Calculated properties

r2SCAN ΔSCF predicts that substitutional bismuth on the lanthanum site in hexagonal lanthanum(III) oxide in P3̄m1 (charge 0, atom: O with 1 Bi at 2.20 Å and 3 La at 2.41 Å, 2.2 Å from the defect) (remark: such values missed their lab check) has a ΔEB(O 1s) relative to the same site in the perfect lattice of 0.35 eV, a ΔEB(O 1s) relative to the perfect-crystal O site average of 0.48 eV, an O 1s initial-state CLS vs. the equivalent site in defect-free bulk of 0.40 eV and a final-state relaxation contribution to the O 1s BE shift from the perfect-lattice value at the same site of -0.05 eV. r2SCAN+rVV10 predicts that a bilayer of α-In2Se3-type Al2Te3 (fourfold side down) in AbBcA BaAcB stacking (bottom-up stacking notation, uppercase anions) (remark: rough, as the gap is nearly or fully closed) has a distance from the top atomic plane of the lower layer to the bottom atomic plane of the upper layer of 3.570 angstrom, a rigid-layer shear (C) mode frequency of 11.1 cm⁻¹ and an ω_LBM (rigid layers) of 20.3 cm⁻¹.